Computed values

At the r2SCAN+rVV10 level, a surface Co atom (bonded to 7 Si, and to Co of the adsorbate; 0.7 Å below the adsorbate-free surface's top heavy atom) beside reacted Co(CO)3(NO) (split into C2CoNO3 (on Co and Si) and CO (on Co)) on clean Si-Co-Si trilayer-terminated CoSi2(111) (adsorbate coverage of 0.91 per nm²) (remark: other products may be lower) shows a shortest bond length Co-Si of 2.22 Å, a longest bond length Co-Si of 2.32 Å and a bond length Co-Co (to the adsorbate) of 2.61 Å.